Calculated properties

We ran HISS on the (11-20) surface plane of PdSrSb in P6_3/mmc, #194 (film 4.5 angstroms in thickness) and found that its workfunction is 4.35 eV.